Sr6AsN2I3 (C2/m)
functional: r2SCAN+rVV10
absolute value of eQV_zz/h at the nitrogen nucleus: 0.488 MHz
highest pure quadrupole resonance frequency of nitrogen: 0.376 MHz